Calculated properties

Compound & Space group & Case & Method & Remark & Only thermodynamically stable charge state [e] \\
\hline
galena (PbS) & - & Cd(Pb) & r2SCAN+rVV10 with HSE06 band edges & this method missed its lab check & 0.00 \\
Al3InP4 & P-43m, No. 215 & Y(Al), an ordered alloy & DD-RSH-CAM & - & 0.00 \\